## product complex of the gas-phase protolysis Pt(CH3)3Cp + HCl → Pt(CH3)3Cl + CpH, in the singlet electronic state
ωB97X-D3(BJ) results
Pt-C distance (bond that the reaction breaks): 2.48 Å
Pt-C Mayer bond order (bond that the reaction breaks): 0.46
H-Cl distance (bond that the reaction breaks): 5.40 Å
H-Cl Mayer bond order (bond that the reaction breaks): 0.00
Pt-Cl distance (bond that the reaction forms): 2.38 Å
Pt-Cl Mayer bond order (bond that the reaction forms): 0.68

## transition state for conversion of Pt(CH₃)(OH)(CO)₂ and H₂O into Pt(OH)₂(CO)₂ and CH₄ by homogeneous vapor-phase protonolysis, on the singlet surface
ωB97X-D3(BJ) results
Pt-C distance (breaking bond): 2.44 Å
Pt-C Mayer bond order (breaking bond): 0.39
H-O distance (breaking bond): 1.26 Å
H-O Mayer bond order (breaking bond): 0.44
Pt-O distance (forming bond): 2.23 Å
Pt-O Mayer bond order (forming bond): 0.36

## the gas-phase protolysis Pt(CH2CHCH2)2 + CH3SH → Pt(CH2CHCH2)(CH3S) + CH3CHCH2
ωB97X-D3(BJ) results
Pt-C distance (reacting bond in the first reactant): 2.11 Å
Pt-C Mayer bond order (reacting bond in the first reactant): 1.77
Hirshfeld charge on the Pt in the first reactant: 0.27 e
H-S distance (reacting bond in the second reactant): 1.34 Å
H-S Mayer bond order (reacting bond in the second reactant): 0.98